| Compound | Symmetry | Case | Method | Remark | Result |
|---|---|---|---|---|---|
| 2H-AlN | - | defect pair of a S dopant on a N site and a B dopant on an Al site (S_{N}–B_{Al}), most stable geometry for each charge state | DD-r2SCAN | not checked against measurements | ε(+1/-1) − E_v 5.71 eV; pressure dependence of the (+1/-1) level above E_V, d(E_T − E_V)/dP 15 meV/GPa; pressure coefficient of the depth of the (+1/-1) charge transition level below the conduction band edge 28 meV/GPa |
| cubic diamond (C) | - | In on a lattice site (In_{C}), M_tot = 2 μ_B at q = +1, M_tot = 1 μ_B at q = 0 | DFT-r2SCAN | this method missed its lab check | ε(+1/0) − E_v 0.40 eV; E_c − ε(+1/0) 3.96 eV |
| cubic ordered In0.25Al0.75As | #215 | Ru in an interstitial position (Ru_{i}), ordered alloy | r2SCAN with HSE06 band edges | a lower state may be missing; less sure for a partly filled d or f shell | ε(+2/+1) − E_v 0.52 eV; E_c − ε(+2/+1) 1.63 eV; ε(+1/0) − E_v 0.89 eV; E_c − ε(+1/0) 1.26 eV |
| tetragonal SrTiO3 | I4/mcm | Tc on Ti's site, net spin 1 μB at charge +2 and 2 μB at charge +1 | HISS | depends on the cell's size; may include a distortion of the host itself; this method missed its lab check | ε(+2/+1) − E_v 1.56 eV; E_c − ε(+2/+1) 2.50 eV |
| rhombohedral ordered PbZr0.5Ti0.5O3 | #160 | Rh dopant on a Pb site (Rh_{Pb}), Wyckoff 3a site, 9-fold coordinated by O, mean neighbour distance 2.77 Å | r2SCAN with HSE06 band edges | less sure for a partly filled d or f shell; the host's gap is unsure | ε(+4/+2) − E_v 0.47 eV; E_c − ε(+4/+2) 3.41 eV; ε(+2/+1) − E_v 0.72 eV; E_c − ε(+2/+1) 3.16 eV |
| ordered Hf0.5Zr0.5O2 | #2 | Ta in an interstitial position (Ta_{i}), ordered alloy | r2SCAN with HSE06 band edges | a lower state may be missing; spin-orbit coupling matters here, and is left out; less sure for a partly filled d or f shell; the host's gap may be too narrow | ε(+1/0) − E_v 4.41 eV; E_c − ε(+1/0) 0.97 eV |
| 4H-SiC | P63mc | B on Si's site next to Mg on Si's site, on the quasi-cubic site of Si and the quasi-cubic site of Si, net spin 1 μB at charge -2 and 0 μB at charge -3, in a metastable form at charge -3 | HISS | the pair isn't bound at some charges; this method missed its lab check | ε(-2/-3) − E_v 2.47 eV; E_c − ε(-2/-3) 1.21 eV |
| baddeleyite (ZrO2) | - | Ta dopant on a Zr site (Ta_{Zr}), M_tot = 0 μ_B at q = +1, M_tot = 1 μ_B at q = 0 | DD-r2SCAN | - | ε(+1/0) − E_v 4.95 eV; E_c − ε(+1/0) 1.06 eV |